First-principles data

MoW [#65] / r2SCAN meta-GGA / longitudinal speed of sound in a polycrystal 5.755 km/s / transverse speed of sound in a polycrystal 3.110 km/s / elastic Debye temperature 411.4 K
Br$_{12}$Cs$_4$GePb$_3$ [#229] / MACE-MPA-0 (machine-learned potential) / longitudinal speed of sound in a polycrystal 2.732 km/s / transverse speed of sound in a polycrystal 1.429 km/s / elastic Debye temperature 137.4 K
Os$_2$RbS$_6$ [#227] / MACE-MPA-0 (machine-learned potential) / longitudinal speed of sound in a polycrystal 4.308 km/s / transverse speed of sound in a polycrystal 2.210 km/s / elastic Debye temperature 257.2 K
rocksalt SnTe [#225] / vdW-DF-cx / longitudinal speed of sound in a polycrystal 3.515 km/s / transverse speed of sound in a polycrystal 2.040 km/s / elastic Debye temperature 211.8 K; vs expt.: longitudinal speed of sound = 3250 m/s (ultrasonic pulse echo), transverse speed of sound = 1838 m/s, Debye temperature = 132 K (cubic)
Ba$_2$O$_6$RuZr [#225] / SevenNet-l3i5 (machine-learned potential) / longitudinal speed of sound in a polycrystal 6.305 km/s / transverse speed of sound in a polycrystal 3.451 km/s / elastic Debye temperature 471.8 K
wurtzite GeSi / DFT (PBEsol) / longitudinal speed of sound in a polycrystal 6.181 km/s / transverse speed of sound in a polycrystal 3.627 km/s / elastic Debye temperature 430.9 K
rocksalt AsGa [#225] / MACE-MPA-0 (machine-learned potential) / longitudinal speed of sound in a polycrystal 4.383 km/s / transverse speed of sound in a polycrystal 2.365 km/s / elastic Debye temperature 294.7 K; vs expt.: AsGa (F-43m): transverse speed of sound = 3.35 km/s (single crystal, 300 K, piezoelectrically active shear mode), Debye temperature = 344 K (0 K); AsGa (cubic, F-43m): longitudinal speed of sound = 5.2 km/s
AlFe$_2$V [#225] / revPBE / longitudinal speed of sound in a polycrystal 7.660 km/s / transverse speed of sound in a polycrystal 4.507 km/s / elastic Debye temperature 651.9 K